{"formula": "4H-SiC", "sg": "P63mc", "case": "vanadium (V, which isn't a vacancy) on Si's site, 4H polytype, charge -1, spin 1, on the quasi-cubic site of Si, about C3v symmetry, nucleus: C with 3 Si at 1.84 to 1.85 Å and 1 V at 2.03 Å, 2.03 Å from the atom with the most spin, mean of 3 alike", "xc": "r2SCAN on HSE06 geometries", "remark": "in a test radical the isotropic part was over 25% off the all-electron value", "isotropic ¹³C hyperfine coupling constant [MHz]": -10.8, "axial component b of the carbon-13 hyperfine tensor (A∥ = a + 2b) [MHz]": 0.30}
{"formula": "C", "sg": "Fd-3m, no. 227", "case": "Al(C)-O(C) complex, charge -2, spin 1/2, about C1 symmetry, nucleus: C with 4 C at 1.53 to 1.55 Å, 2.33 Å from the atom with the most spin", "xc": "HSE", "isotropic ¹³C hyperfine coupling constant [MHz]": 22.9, "axial component b of the carbon-13 hyperfine tensor (A∥ = a + 2b) [MHz]": 1.99, "site spin magnetisation (Voronoi-cell integration) [electrons]": 0.018, "net s-electron spin within the atom's projector augmented-wave sphere [electrons]": 0.003, "local p-channel spin population (PAW-sphere projection) [electrons]": 0.008}